Computed values

Compound & Symmetry & Case & Method & Remark & Result \\
\hline
CaGe$_4$O$_9$ & C2 & - & WC & - & calculated direct gap E$_g$,dir 3.309 eV \\
RhWTi$_2$ & P4/mmm & - & DFT-PBEsol & - & formation energy -0.47 eV/atom \\
TaSiP2 & Amm2 & - & PET-OMAD-S (machine-learned potential) & - & cell volume per atom 15.3 Å³/atom \\
GaCu$_2$Ag & P4/mmm & - & DFT-HSE06 & doubtful: it relaxed to a cell whose proportions differ from the given one's by over 8% & lowest q = 0 optical phonon frequency ν$_{opt}$ (minus sign if imaginary) 42.17 cm⁻¹ \\
Ba2IrNiO6 & Fm-3m & +1% biaxial strain in the (001) plane & DFT-r2SCAN & - & cell volume per atom 13.1 Å³/atom \\
In$_2$GeTe & I$\bar{4}$2d & (001)-plane biaxial strain: +0.8% & vdW-DF-cx & - & E$_{strain}$ 0.685 meV/atom; average in-plane stress (tensile positive) 0.366 GPa \\
In$_2$BeSiN$_4$ & I$\bar{4}$2m & - & DFT (LDA) & - & directionally averaged hole effective mass (harmonic mean) 0.421 mₑ \\
Ga$_3$ZnSr$_3$Si$_2$ & P$\bar{6}$2m & - & rev-vdW-DF2 & doubtful: it includes the strain energy of another functional's geometry & formation energy -0.36 eV/atom \\
LiNa$_3$H$_4$ & Pm$\bar{3}$m & - & DFT-PBEsol & - & effective mass of electrons 0.64 mₑ \\
HfPdAgSi2 & I-4m2 & - & DFT-HSE06 & - & cell volume per atom 16.1 Å³/atom \\
Zn$_3$Be$_3$S$_5$Se & P3m1 & (0001)-plane biaxial strain: -2% & DFT-r2SCAN & - & cell volume per atom 17.0 Å³/atom \\
Mg$_3$ZnSr$_3$Si$_2$ & P$\bar{6}$2m & - & DFT-r2SCAN & - & phonon-limited basal-plane resistivity at 300 K 84.97 uOhm cm; e-ph resistivity at 300 K (I ∥ c) 56.17 uOhm cm; electron-phonon coupling constant λ 0.437; conduction-electron mean free path at 300 K 4.921 nm \\
Al$_2$SrTe$_4$ & P4/nbm & - & PET-OMAD-S (machine-learned potential) & - & formation energy -0.82 eV/atom \\
CdFe$_2$Y$_3$ & P4/mmm & - & DFT-PBEsol & - & lowest q = 0 optical phonon frequency ν$_{opt}$ (minus sign if imaginary) 55.94 cm⁻¹ \\
SrCaN4 & C2 & -1% uniaxial strain along [010] & DFT-r2SCAN & - & longest Ca bond length in the first coordination shell 2.764 Å; average transverse strain 0.351 % \\
CdHg6Se7 & R3m & - & SG4 & doubtful: it includes the strain energy of another functional's geometry & formation energy -0.23 eV/atom \\